1. wurtzite AlN co-doped with 12.5% Mg and 12.5% Hf on the cation sublattice, with the dopants filling adjacent basal planes one after another, stress: 0, cell: Al<sub>36</sub>Mg<sub>6</sub>Hf<sub>6</sub>N<sub>48</sub>, polarization switching: homogeneous, path: via layered hexagonal: r2SCAN (remark: not checked against measurements) energy barrier to polarisation reversal, ΔE<sub>b</sub> 177.9 meV per formula unit, end-point energy difference of the switching path (final minus initial) at fixed dopant arrangement 0.0 meV per formula unit, ½ΔP on switching, c-axis component 127.2 μC/cm2
2. Pca2₁ Hf<sub>0.5</sub>Zr<sub>0.5</sub>O<sub>2</sub> with 6.25% Sc on cation sites and 3.12% Cl on anion sites, zero stress, single Hf<sub>15</sub>Zr<sub>15</sub>Sc<sub>2</sub>O<sub>62</sub>Cl<sub>2</sub> SQS, homogeneous polarization switching via Pbcm, O ions crossing the cation planes: r2SCAN+rVV10 (remark: not checked against measurements) energy barrier to polarisation reversal, ΔE<sub>b</sub> 124.0 meV per formula unit, end-point energy difference of the switching path (final minus initial) at fixed dopant arrangement 2.5 meV per formula unit, ½ΔP on switching, c-axis component 63.1 μC/cm2
3. Pca2₁ Hf<sub>0.5</sub>Zr<sub>0.5</sub>O<sub>2</sub> with 3.12% Y on cation sites and 1.56% F on anion sites, zero external stress, single Zr<sub>16</sub>Hf<sub>15</sub>YO<sub>63</sub>F SQS cell, lowest-lying free (unconstrained) switching path found, 32-f.u. cell: r2SCAN (remark: not checked against measurements) energy barrier to polarisation reversal, ΔE<sub>b</sub> 59.1 meV per formula unit
4. Hf<sub>0.5</sub>Zr<sub>0.5</sub>O<sub>2</sub>:Sr (Pca2₁, 6.25% cation-site substitution, 3.12% of O sites vacant for charge balance), (001)-oriented film at 0% epitaxial strain, biaxial, one Hf<sub>15</sub>Zr<sub>15</sub>Sr<sub>2</sub>O<sub>62</sub> special quasirandom structure, uniform switching in which polar layers become spacers and vice versa: LDA (remark: not checked against measurements) energy barrier to polarisation reversal, ΔE<sub>b</sub> 54.5 meV per formula unit, end-point energy difference of the switching path (final minus initial) at fixed dopant arrangement 49.7 meV per formula unit, ½ΔP on switching, c-axis component 39.4 μC/cm2
5. AlN (wurtzite), Zn content 8.33% and Hf content 8.33% of cation sites, (0001) film, ε<sub>xx</sub> = ε<sub>yy</sub> = -3%, single SQS cell (Al<sub>40</sub>Zn<sub>4</sub>Hf<sub>4</sub>N<sub>48</sub>), lowest unconstrained switching pathway found, 48 f.u. switched: LDA (remark: not checked against measurements) energy barrier to polarisation reversal, ΔE<sub>b</sub> 100.2 meV per formula unit
6. polar orthorhombic (Pca21) HfO2 with Y on 6.25% of the cation sites and V on 6.25% of the cation sites, stress-free, one quasi-random Hf28Y2V2O64 cell, uniform polarization reversal through the tetragonal structure: LDA (remark: not checked against measurements; the tetragonal structure is distorted) energy barrier to polarisation reversal, ΔE<sub>b</sub> 30.9 meV per formula unit, end-point energy difference of the switching path (final minus initial) at fixed dopant arrangement -0.8 meV per formula unit, ½ΔP on switching, c-axis component 48.6 μC/cm2
7. Hf<sub>0.5</sub>Zr<sub>0.5</sub>O<sub>2</sub>:Mg (Pca2₁, 6.25% cation-site substitution, 3.12% of O sites vacant for charge balance), (001) film, +2% biaxial strain, Hf<sub>15</sub>Zr<sub>15</sub>Mg<sub>2</sub>O<sub>62</sub> SQS cell, homogeneous polarization switching via the tetragonal phase: HSE06 on r2SCAN+rVV10 geometries (remark: not checked against measurements; the tetragonal structure is distorted) energy barrier to polarisation reversal, ΔE<sub>b</sub> 30.2 meV per formula unit
8. polar orthorhombic (Pca21) Hf0.5Zr0.5O2 with Gd on 6.25% of the cation sites and compensating vacancies on 1.56% of the O sites, (001) film at +2% biaxial strain, one quasi-random Hf15Zr15Gd2O63 cell, lowest unconstrained path found for polarization reversal in 32 formula units: LDA (remark: not checked against measurements; the path passes a structure below both polar states; may be too low; its saddle is one of uniform reversal) energy barrier to polarisation reversal, ΔE<sub>b</sub> 16.1 meV per formula unit
9. polar orthorhombic ZrO<sub>2</sub> (space group Pca2_1) with 6.25% of the cations replaced by Ca and 12.5% by Ta, stress-free cell, one SQS of composition Zr<sub>26</sub>Ta<sub>4</sub>Ca<sub>2</sub>O<sub>64</sub>, uniform +P to -P reversal, polar ↔ spacer layers: HSE06 on r2SCAN+rVV10 geometries (remark: not checked against measurements; the saddle didn't fully converge; the band's highest image may be no saddle; may be too low, as this method's own top may lie elsewhere; another path to the same state is lower) energy barrier to polarisation reversal, ΔE<sub>b</sub> 29.9 meV per formula unit
10. wurtzite GaN with Ca on 4.17% of the cation sites and Sn on 4.17% of the cation sites, stress-free, one quasi-random Ga44Ca2Sn2N48 cell, uniform polarization reversal through the layered hexagonal structure: HSE06 on r2SCAN+rVV10 geometries (remark: not checked against measurements) energy barrier to polarisation reversal, ΔE<sub>b</sub> 445.1 meV per formula unit
11. ZrO<sub>2</sub>:Ga (Pca2₁, 6.25% cation-site substitution, 1.56% of O sites vacant for charge balance), (001) film, -2% biaxial strain, Zr<sub>30</sub>Ga<sub>2</sub>O<sub>63</sub> SQS cell, homogeneous polarization switching via the tetragonal phase: r2SCAN (remark: not checked against measurements) energy barrier to polarisation reversal, ΔE<sub>b</sub> 44.8 meV per formula unit, end-point energy difference of the switching path (final minus initial) at fixed dopant arrangement 39.7 meV per formula unit, ½ΔP on switching, c-axis component 49.9 μC/cm2
12. HfO<sub>2</sub>:Se in the polar Pca21 orthorhombic phase, 1.56% anion-site substitution, zero stress, Hf<sub>32</sub>O<sub>63</sub>Se supercell, homogeneous switching with the polar and spacer layers exchanging roles: r2SCAN (remark: not checked against measurements) energy barrier to polarisation reversal, ΔE<sub>b</sub> 50.9 meV per formula unit, end-point energy difference of the switching path (final minus initial) at fixed dopant arrangement 23.7 meV per formula unit, ½ΔP on switching, c-axis component 50.2 μC/cm2